When SnHg$_4$S$_2$Te$_3$ (Cm, no. 8) is calculated with PBEsol, the enthalpy of formation is -0.1 eV atom⁻¹. When TlSbTeO6 (P312) (+1% biaxial strain in the (0001) plane) is calculated with r2SCAN (remark: without LO-TO splitting), the highest phonon wavenumber at q = 0 (without LO–TO splitting) is 664 cm-1. When Al$_2$BPAs$_2$ (P3m1, no. 156) (at a pressure of 3 GPa) is calculated with r2SCAN, the theoretical smallest direct gap is 0.719 eV. When Ag$_2$ZnSiS$_4$ (I$\bar{4}$2m, no. 121) is calculated with r²SCAN+D3(BJ)-ATM, the volume is 20 Å³/atom. When TiZr4 (R-3m) is calculated with PET-OMat-S (machine-learned potential), the enthalpy of formation is 0.1 eV atom⁻¹. We ran r2SCAN on TaRh2 (P21/m) and found that its volume is 15 Å³/atom. When Ca$_2$HfZrSb$_4$ (P2/m, no. 10) is calculated with MACE-MPA-0 (machine-learned potential) (remark: without LO-TO splitting), the highest phonon wavenumber at q = 0 (without LO–TO splitting) is 194 cm-1. When AgCuIn$_2$ (Amm2, no. 38) is calculated with r2SCAN, the volume is 19 Å³/atom. When MgCdTe$_2$ (P$\bar{4}$m2, no. 115) (at a pressure of 0.5 GPa) is calculated with M05, the theoretical band gap is 3.4 eV. When PdTa$_2$S$_4$Se$_2$ (C2/m, no. 12) is calculated with rev-vdW-DF2, the enthalpy of formation is -1.0 eV atom⁻¹. When Rh$_2$In$_2$Sn (P$\bar{3}$m1, no. 164) is calculated with PBEsol, the enthalpy of formation is -0.4 eV atom⁻¹. When NiCuAl$_2$ (P$\bar{6}$m2, no. 187) is calculated with PBEsol, the θ$_D$ from elastic constants is 494.4 K. When CaBeZn2O4 (I-42m) is calculated with PBE0, the compression modulus is 108 GPa. We ran HISS on TiGa$_2$Al$_3$ (P$\bar{4}$m2, no. 115) and found that its frequency of the lowest Γ-point optical mode (negative values denote imaginary frequencies) is 93.27 cm-1. When Ca$_4$MgTe$_5$ (Immm, no. 71) is calculated with r2SCAN, the volume is 31 Å³/atom. When CaClI (C2/m, no. 12) (ε_[001] = +3%, uniaxial) is calculated with r²SCAN+D3(BJ), the strain energy per atom is 3.056 meV per atom and the stress along the uniaxial loading direction (positive for tension) is 0.947 GPa.